Calculated properties

Within MVS, a (0001)-oriented hexagonal Mg4Zn3 surface in P63/m (9.2 Å film) is found to have an average DOS within approximately ±0.2 eV of the Fermi level of 0.302 states/eV per atom.
Within HSE, Zr substituting for Fe in L12 FePd3 in Pm-3m (1 in 8) (remark: doubtful) is found to have a total spin moment ms of the cell of 32 Bohr magnetons.
Within GGA-PBEsol, Pt3Cu4 in C2/m is found to have a volume per atom of 13.0 Å³ per atom.
Within r²SCAN, TiMo7 in P4/mmm is found to have an a-axis length of 4.450 Å and a unit cell dimension c of 6.301 Å.